According to AM05, Mo3Co3Ag2 [Pmm2] (remark: doubtful: it includes the strain energy of another functional's geometry) has a formation energy per atom of 0.50 eV per atom.
According to SCAN, CsRb3Pb2Sb4 [Amm2] (remark: doubtful: it includes the strain energy of another functional's geometry) has a formation energy per atom of -0.36 eV per atom.
At the GGA-PBEsol level, Hf2FeGe [Cmcm] shows a formation energy per atom of -0.55 eV per atom.
According to OFR2, HfTiTe4 [P-1] (remark: doubtful: it includes the strain energy of another functional's geometry) has a formation energy per atom of -0.84 eV per atom.